Simulation summary

Pm-3m TaIr3(110) on F-43m BAs(110); r2SCAN+rVV10 with HSE06 band edges (remark: this method failed a lab check: a barrier's change between two metals on one substrate); n-type Schottky barrier height: 1.25 eV; p-type Schottky barrier height: 0.504 eV